Calculations on Zn₂(SeO₃)Cl₂ [Pccn, no. 56] with r2SCAN+rVV10 (remark: without LO-TO splitting) yield a maximum zone-center phonon frequency (no LO-TO splitting) of 836 cm⁻¹.
With HSE06, we obtain for TlTaO₂I₂ [P4/mmm, no. 123] a computed band gap Eg of 2.39 eV.
With r2SCAN+rVV10, we obtain for TlLaSe₂ [P6₃/mmc, no. 194] an enthalpy of formation of -1.64 eV per atom.
Calculations on NbI₂Cl₃ [P1̄, no. 2] with r2SCAN+rVV10 yield a magnetization M of 0.00 μ_B/atom.
With r²SCAN, we obtain for Ca₅Sb₂O₂ [Pbam, no. 55] a smallest principal value of the conduction-band effective mass tensor of 0.28 m₀, an electron effective mass in the heaviest direction of 0.94 m₀, an electron effective mass for density of states calculations of 0.41 m₀, a CB to CB+1 separation ΔE at the CBM k-point of 0.15 eV, a smallest splitting between the lowest and next conduction bands near the conduction band minimum of 0.10 eV and an absolute CBM offset between spin channels of 0.00 eV.
With r2SCAN, of the electrons alone, at long wavelengths, we obtain for KLaS2 [R-3m] a birefringence of 0.262 and a refractive index of 2.095.
With r²SCAN, we obtain for Na2MgSnS4 [I-42m] a volumetric mass density of 2.54 g cm⁻³, an E_hull (compound itself excluded from the hull) of 66 meV per atom and an atomization energy per atom of 3.50 eV per atom.
With r2SCAN+rVV10, we obtain for Rb₂KBi [P6₃/mmc, no. 194] a volumetric mass density of 3.64 g cm⁻³, an E_hull (compound itself excluded from the hull) of 1 meV per atom and an atomization energy per atom of 1.78 eV per atom.